First-principles data

Crystal & System & Theory & Remark & ¹⁷O quadrupolar coupling constant C_Q [MHz] \\
\hline
a-InGaZnO4 & O atom (bonded to 2 In and 1 Ga at 1.87 to 2.20 Å), defect-free, quenched sample 8 & HSE06 on r2SCAN geometries & such values missed their lab check; a learned potential made the glass & 4.29 \\